Computed values

monoclinic hafnium oxide, Sc–H defect pair (Sc_Hf–H_i), charge -1, spin 1/2, about C1 symmetry, nucleus: Hf with 7 O at 2.04 to 2.24 Å, 3.38 Å from the atom with the most spin by DD-PBE0 on HSE06 geometries (remark: hardly checked against measurements for such a metal; this charge is never the stable one; the orbital term is left out, and may be large; the isotropic part lacks core polarization) => isotropic hyperfine coupling constant of ¹⁷⁷Hf 24.1 MHz, ¹⁷⁷Hf anisotropic hyperfine parameter b (A∥ = a + 2b) -0.97 MHz
HfZrO4 (space group Pc), Al on Hf's site next to Y on Hf's site, polar orthorhombic phase, Hf and Zr in alternate (001) planes, charge -1, spin 1/2, about C1 symmetry, nucleus: Hf with 7 O at 2.06 to 2.22 Å, 3.63 Å from the atom with the most spin by r²SCAN on HSE06 geometries (remark: this charge is never the stable one; the isotropic part lacks core polarization) => isotropic hyperfine coupling constant of ¹⁷⁷Hf -9.95 MHz, ¹⁷⁷Hf anisotropic hyperfine parameter b (A∥ = a + 2b) 0.25 MHz
HfSiO4 (space group I41/amd), P on Si's site next to Ti on Hf's site, charge -2, spin 1/2, about C1 symmetry, nucleus: Hf with 8 O at 2.10 to 2.30 Å, 3.65 Å from the atom with the most spin by r²SCAN on HSE06 geometries (remark: hardly checked against measurements for such a metal; the isotropic part lacks core polarization) => isotropic hyperfine coupling constant of ¹⁷⁷Hf 5.50 MHz, ¹⁷⁷Hf anisotropic hyperfine parameter b (A∥ = a + 2b) 0.36 MHz